Computed values

With r²SCAN+rVV10, we obtain for a surface Al atom (bonded to 5 O, and to O of the adsorbate; 1.6 Å below the adsorbate-free surface's top heavy atom) beside intact adsorbed EtOH on Al2O3(1-102) (α phase, hydroxylated, terminal OH: 4.1 nm⁻², bridging OH: 4.1 nm⁻²) (coverage 0.82 × 10¹⁴ cm⁻²) a distance from Al to its nearest bonded O neighbour of 1.78 Å, a d_max(Al–O) of 1.99 Å and an interatomic distance of the Al-O bond (substrate to adsorbate) of 1.93 Å.